DFT results

Compound, Symmetry, Case, Functional, avg. NN distance rNN [angstrom], Film thickness t from the outermost nuclear positions [angstrom], Shortest nearest-neighbor distance [angstrom]
LaFeO₃(112̄0) slab, R3̄c, 10.9 Å film, PBEsol, 1.993, 10.05, 1.852
Ca2PF, Pmmn, "(100) surface, 9.6 Å film", r2SCAN, 2.522, 7.635, 2.215